DFT results

According to DFT-PBE, Hf2SiGe (Pmmm) has a density of states N(E) averaged over approximately EF ± 0.2 eV of 0.456 states/eV per atom.